Calculated properties

BaCu9Ge4 (I4/mcm) by DFT (PBEsol) → elastic shear modulus 60 GPa, modulus of elasticity in tension 153 GPa
Ca₂CuGa₃ (Cm) by r2SCAN meta-GGA → elastic shear modulus 38 GPa, modulus of elasticity in tension 95 GPa
Ag₄In (I4/m) by r2SCAN meta-GGA → elastic shear modulus 23 GPa, modulus of elasticity in tension 65 GPa
Hf₄BN₃ (Pm-3m) by r2SCAN+rVV10 → elastic shear modulus 182 GPa, modulus of elasticity in tension 441 GPa
dolomite-type MgSn(BO₃)₂ by r2SCAN+rVV10 → elastic shear modulus 93 GPa, modulus of elasticity in tension 234 GPa
CaNi₃RhC (P6/mmm) by r2SCAN+rVV10 → elastic shear modulus 64 GPa, modulus of elasticity in tension 171 GPa
HgCd₂SeS₂ (Cmc2₁) by r2SCAN+rVV10 → elastic shear modulus 14 GPa, modulus of elasticity in tension 40 GPa
Ca₃Ru₄Ge₄ (I-43m) by r2SCAN meta-GGA → elastic shear modulus 47 GPa, modulus of elasticity in tension 123 GPa
tetragonal TiSnO₃ by r2SCAN+U+rVV10 → elastic shear modulus 46 GPa, modulus of elasticity in tension 116 GPa
alpha-ThSi2-type LaSi2 (I41/amd) by DFT (PBEsol) → elastic shear modulus 38 GPa, modulus of elasticity in tension 100 GPa
HfRh4In3 (P4/mmm) by r2SCAN+rVV10 → elastic shear modulus 64 GPa, modulus of elasticity in tension 172 GPa
CaIr2GaSi (P4/nmm) by r2SCAN meta-GGA → elastic shear modulus 59 GPa, modulus of elasticity in tension 156 GPa
SrLa₂Cu₆ (P6/mmm) by DFT-LDA → elastic shear modulus 21 GPa, modulus of elasticity in tension 58 GPa
Nd₄Mg₃Co₂ (P2/m) by DFT-LDA → elastic shear modulus 23 GPa, modulus of elasticity in tension 59 GPa
Sc2SiS (I41/amd) by r2SCAN meta-GGA → elastic shear modulus 58 GPa, modulus of elasticity in tension 143 GPa
K₂AuSb (Cmcm) by r2SCAN meta-GGA → elastic shear modulus 9 GPa, modulus of elasticity in tension 23 GPa
V₃Mn₄Al (Pmmm) by r2SCAN meta-GGA → elastic shear modulus 84 GPa, modulus of elasticity in tension 196 GPa
Pd₂Al₅ (C2/c) by r2SCAN meta-GGA → elastic shear modulus 58 GPa, modulus of elasticity in tension 151 GPa
Y₃As₂S (Immm) by r2SCAN meta-GGA → elastic shear modulus 59 GPa, modulus of elasticity in tension 145 GPa
Sc₂CuSe (Cmcm) by r2SCAN+rVV10 → elastic shear modulus 48 GPa, modulus of elasticity in tension 122 GPa
TiNb₄In (Cmmm) by r2SCAN meta-GGA → elastic shear modulus 53 GPa, modulus of elasticity in tension 142 GPa
Sc₃TlB (Pm-3m) by DFT-LDA → elastic shear modulus 58 GPa, modulus of elasticity in tension 144 GPa
Mn2Cr3O12 (P21/c) by r2SCAN+U → elastic shear modulus 27 GPa, modulus of elasticity in tension 62 GPa
PtSc₆S₄ (Cmcm) by r2SCAN meta-GGA → elastic shear modulus 57 GPa, modulus of elasticity in tension 143 GPa